r2SCAN+rVV10 gives Ga₅AuTe₈ (No. 5) a mean Bader charge (Au) of -0.30 e, a mean Bader charge (Ga) of 0.67 e and a mean Bader charge (Te) of -0.38 e.